Ti substitution for Si at the (111) TB in MnP-type NiSi, Γ = 1/1.14 atoms/nm²
functional: RPBE
remark: not checked against measurements
segregation energy at the most stable site, relative to a substitutional site in bulk NiSi (negative = favorable segregation): -0.39 eV

B substituting for Si at the coincidence interface of Pnma NiSi(010) with Ta-terminated WC-type TaN(0001), one solute atom per 1.42 nm², matched at 5:19 surface cells, rotated by 7.4°, TaN strained by 3.5% and -3%
functional: RPBE
remark: not checked against measurements; an idealized interface, with no sites tried inside the TaN; the solute relaxes over 1 Å off that site
segregation energy at the most stable site, relative to a substitutional site in bulk NiSi (negative = favorable segregation): -0.79 eV